We ran DFT (r2SCAN) on Zr₂VFe₃ (space group R3̄m, No. 166) and found that its bulk modulus B is 121 GPa.

When La₄Ni₂Sn₅ (space group C2/m, No. 12) is calculated with DFT (r2SCAN), the bulk modulus B is 68 GPa.

We ran DFT (r2SCAN) on BaPdF5 (space group P-1) and found that its bulk modulus B is 44 GPa.

We ran DFT (r2SCAN) on Ca₂Pd₃Sn (space group R3̄m, No. 166) and found that its bulk modulus B is 92 GPa.

We ran DFT (r2SCAN) on Y₃O₄Cl (space group Cmcm, No. 63) and found that its bulk modulus B is 111 GPa.

We ran DFT (r2SCAN) on MgRh₄In₃ (space group I4/mmm, No. 139) and found that its bulk modulus B is 162 GPa.

When Sc₂CoZn (space group Cmcm, No. 63) is calculated with DFT (r2SCAN), the bulk modulus B is 87 GPa.

When Hf3PtAl3Si2 (space group P-62m) is calculated with DFT (r2SCAN), the bulk modulus B is 148 GPa.

We ran r2SCAN+rVV10 on brucite magnesium hydroxide and found that its bulk modulus B is 61 GPa. As measured, it has a bulk modulus of 40 GPa (brucite, 298 K).

We ran DFT (r2SCAN) on Sc₅Ru₄Ge (space group P4/mmm, No. 123) and found that its bulk modulus B is 138 GPa.

When Mn₂Rh₃Ge (space group P3̄m1, No. 164) is calculated with DFT (r2SCAN), the bulk modulus B is 195 GPa.

When LaPt₃AuB (space group P6/mmm, No. 191) is calculated with DFT (r2SCAN), the bulk modulus B is 170 GPa.